Computed values

r2SCAN run on dicobalt boride (space group P6_3/mmc), at the lattice parameters of Pt2B finished: magnetic moment per atom = 0.94 μB/atom [measured: unstrained Co2B (I4/mcm): saturation moment per atom 0.507 μB (printed per 3d atom)]
HSE06 run on C6H18F2N2Pd (space group C2/m) finished: theoretical minimum vertical band gap = 4.347 eV